Formula & System & Method & Separation factor \\
\hline
SiO$_{2}$ (OFF framework, T = 355 K, p = 1 bar) & 10% SF$_{6}$/N$_{2}$ feed gas & VASP (PBE-D3) & 26.1 \\
CAN-structured AlPO$_{4}$ molecular sieve under 2.5 bar at 350 K & 10% SF$_{6}$/N$_{2}$ feed gas & VASP (PBE-D3) & 209 \\